Crystal & System & Theory & Remark & Ground-state spin multiplicity \\
\hline
gaseous NbMe⁻ & anion of: methylniobium & ωB97M-V//ωB97X-D3(BJ) & a ground state's spin is unsure & 4 \\
gaseous Sc(MeCp)⁺ & cation of: (methylcyclopentadienyl)scandium & ωB97M-V//ωB97X-D3(BJ) & - & 2 \\
gaseous Si(NEtMe)(OMe)2⁺ & cation of: (ethylmethylamido)dimethoxosilicon & ωB97M-V//ωB97X-D3(BJ) & - & 1 \\
gaseous Rh(Me-amd)2⁺ & cation of: bis(N,N'-dimethylacetamidinato)rhodium & ωB97M-V//ωB97X-D3(BJ) & a ground state's spin is unsure; spin-contaminated & 1 \\
gaseous AuMe2(PMe3)⁺ & cation of: dimethyl(trimethylphosphine)gold & ωB97M-V//ωB97X-D3(BJ) & - & 1 \\
gaseous FeH2(CO)2⁺ & rearranged, cation of: dicarbonyldihydridoiron & ωB97M-V//ωB97X-D3(BJ) & - & 4 \\
gaseous RhOCl(CO)2 & - & ωB97M-V//ωB97X-D3(BJ) & - & 3 \\
gaseous MoCl4(PMe3)⁻ & anion of: tetrachloro(trimethylphosphine)molybdenum & ωB97M-V//ωB97X-D3(BJ) & - & 4 \\
gaseous TiCl⁺ & cation of: titanium monochloride & ωB97M-V//ωB97X-D3(BJ) & - & 3 \\
gaseous Ir(cyclo[CH2CH2CHCHCH2CHCHCH])(EtCp) & - & ωB97M-V//ωB97X-D3(BJ) & - & 2 \\
gaseous Nb(NtBu)Cl2⁺ & cation of: (tert-butylimido)dichloroniobium & ωB97M-V//ωB97X-D3(BJ) & - & 1 \\
gaseous Rh(NH2NH)Cl2 & - & ωB97M-V//ωB97X-D3(BJ) & - & 1 \\